Calculated properties

1. Al$_{5}$GaN$_{2}$As$_{4}$ [Cm, No. 8]: PET-OMAD-S (machine-learned potential) modulus of rigidity (Hill average) 39.01 GPa, Hill-averaged Young's modulus 101.2 GPa, highest Γ-point phonon frequency of the simulation cell 614.2 1/cm, isotropic Poisson ratio (VRH) 0.297, empirically estimated Vickers hardness 5.891 GPa, aggregate compressional wave velocity V$_{P}$ 5.786 km s⁻¹
2. Cs2MoBr6 [Fm-3m], In substituting for Mo, 1 in 4: GGA-PBEsol average DOS within approximately ±0.4 eV of the Fermi level 0.336 states/eV per atom, spin polarization around the Fermi energy 96.94 %, net spin magnetic moment per cell 5 Bohr magnetons, largest single-site spin moment (m$_{max}$) 1.281 Bohr magnetons
3. VNi$_{5}$ (110) [C2/m, No. 12], film thickness 9.4 Å: r²SCAN mean NN distance 2.403 Å, distance between the top and bottom atomic planes of the slab 8.189 Å, shortest interatomic distance 2.368 Å
4. 2H-TaSe2 [P63/mmc], Ca substituting for Ta, 1 in 8: r2SCAN+D3(BJ) average DOS within approximately ±0.4 eV of the Fermi level 0.540 states/eV per atom
5. CaIrSn (10$\bar{1}$0) [P$\bar{6}$2m, No. 189], film thickness 18.6 Å: r2SCAN+SOC average DOS within approximately ±0.2 eV of the Fermi level 0.454 states/eV per atom
6. TaMoCuAl$_{8}$ [Cm, No. 8], neutral Al monovacancy ($\mathrm{V_{Al}}$) (next to 8 Al, 1 Mo and 3 Ta), 33-atom simulation cell: GGA-PBEsol average DOS within approximately ±0.4 eV of the Fermi level 0.325 states/eV per atom
7. MgCd$_{2}$Te$_{3}$ [Cc, No. 9]: PET-MAD-S 1.6 (machine-learned potential) formation energy per atom -0.75 eV/atom
8. EuPO$_{4}$ [P2$_{1}$/c, No. 14], neutral O monovacancy ($\mathrm{V_{O}}$) (site 2 of 4), supercell size: 24 atoms, reference: pure elements: HSE (remark: doubtful: it includes the strain energy of another functional's geometry) E$_{f}$ 5.42 eV
9. LaTaN$_{2}$O (010) [P2$_{1}$/m, No. 11], film thickness 5.8 Å: GGA-PBEsol electron affinity (EA) 2.00 eV
10. BaAu$_{2}$AlSn [Cmme, No. 67], Sn-site Si ($\mathrm{Si_{Sn}}$), 1 out of 6: r²SCAN average DOS within approximately ±0.4 eV of the Fermi level 0.438 states/eV per atom
11. Pd$_{2}$Cu$_{3}$ [C2/m, No. 12], neutral Cu monovacancy ($\mathrm{V_{Cu}}$) (site 1 of 2), 30-atom simulation cell: HSE average DOS within approximately ±0.4 eV of the Fermi level 0.207 states/eV per atom
12. LaTeSe2O [P4/nmm]: r2SCAN-L average DOS within approximately ±0.2 eV of the Fermi level 0.157 states/eV per atom
13. CaMgAl [C2/m], neutral Al vacancy, 36-atom cell: GGA-PBEsol average DOS within approximately ±0.4 eV of the Fermi level 0.582 states/eV per atom
14. Pb$_{7}$S$_{5}$Se$_{2}$ [P$\bar{1}$, No. 2], neutral Pb self-interstitial ($\mathrm{Pb_{i}}$), supercell size: 28 atoms, reference: pure elements: AM05 (remark: doubtful: it includes the strain energy of another functional's geometry) E$_{f}$ 2.19 eV
15. ZrFe$_{3}$B$_{2}$ [P6/mmm, No. 191], B-site S ($\mathrm{S_{B}}$), 1 out of 12: HSE (remark: doubtful: it includes the strain energy of another functional's geometry) substitution energy 0.39 eV
16. Ru6CoAg [P4/mmm], Au substituting for Ag, 1 in 4: r²SCAN lattice constant a 3.775 Å, cell parameter along the c axis 7.581 Å, ⟨d⟩ from the doped site to its 12 NNs 2.723 Å, volume change per atom 0.080 %
17. SrAl12 [C2/m], Zn substituting for Al (site 3 of 3), 1 in 24: PET-OMat-S (machine-learned potential) substitution energy -0.01 eV
18. W2Al [P-3m1]: GGA-PBEsol average DOS within approximately ±0.2 eV of the Fermi level 0.503 states/eV per atom, average band velocity magnitude at E$_{F}$ 5.890 10⁵ m/s, modulus of rigidity (Hill average) 99.65 GPa, Hill-averaged Young's modulus 263.1 GPa, elastic stiffness coefficient c$_{11}$ 415.8 GPa, elastic stiffness coefficient c$_{12}$ 199.1 GPa
19. FeCo$_{3}$Ni$_{8}$ [P$\bar{3}$1m, No. 162], Ni-site Au ($\mathrm{Au_{Ni}}$) (next to 3 Fe and 9 Ni), 1 out of 24: SevenNet-l3i5 (machine-learned potential) substitution energy 0.68 eV
20. MnCr$_{2}$TaO$_{8}$ (010) [Cmmm, No. 65], film thickness 9.6 Å: LDA (remark: not the ground state) net magnetization 0.65 μB/atom
21. Nb6VPd [I4/mmm], (100) surface, 6.9 Å film: SG4 average DOS within approximately ±0.2 eV of the Fermi level 1.262 states/eV per atom
22. PtB, (11-20) film, about 9 Å thick, with Pd for the outermost Pt: r²SCAN WF 4.69 eV
23. Cs$_{2}$CdNiF$_{6}$ [Fm$\bar{3}$m, No. 225], neutral Cs monovacancy ($\mathrm{V_{Cs}}$), 30-atom simulation cell: HSE (remark: not the ground state; doubtful: the run may have ended in a false, metastable or unconverged electronic or spin state) calculated widest band gap in the vicinity of the Fermi level 3.433 eV, calculated E$_{LUMO}$ − E$_{HOMO}$ 0.000 eV
24. Cu$_{2}$Al$_{3}$ [P$\bar{3}$m1, No. 164], Al-site Sb ($\mathrm{Sb_{Al}}$) (6-fold site), 1 out of 18: vdW-DF-cx (remark: doubtful) substitution energy 1.56 eV